Formula  Symmetry  System  Method  Result
Na2PbO2  C2/c  on the lattice of Ag2PbO2  vdW-DF2  orientationally averaged effective hole mass (harmonic average) 2.628 m_e
LaLuO3  R-3c  -  MS2  mean atomic volume 15 Å³ per atom